Calculated properties

[SevenNet-0 (machine-learned potential)] HfSc₂Se₄ in Cmmm: minimum optical phonon frequency ω_min at the Γ point (imaginary modes negative) = 44.04 cm⁻¹
[PET-OMAD-S (machine-learned potential)] Zn₂HgCdS₄ in I4̄: minimum optical phonon frequency ω_min at the Γ point (imaginary modes negative) = 50.06 cm⁻¹